Calculated properties

Tersoff (force field) predicts that β-cristobalite SiO₂ [I4̄2d] (strained +3% in shear between [110] and [001]) has a lowest zone-center optical phonon frequency (negative if imaginary) of 139.3 cm^-1.
PET-OMat-S (machine-learned potential) gives In₃Cu₂ [P3̄m1] (cell parameters taken from Ni₂In₃) a lowest zone-center optical phonon frequency (negative if imaginary) of 85.30 cm^-1.
GGA-PBEsol gives BiNbO4 [C2/c] (-2% biaxial strain in the (001) plane) a lowest zone-center optical phonon frequency (negative if imaginary) of 84.48 cm^-1.
DFT-LDA predicts that La2OS2 [Ibam] has a lowest zone-center optical phonon frequency (negative if imaginary) of 92.71 cm^-1.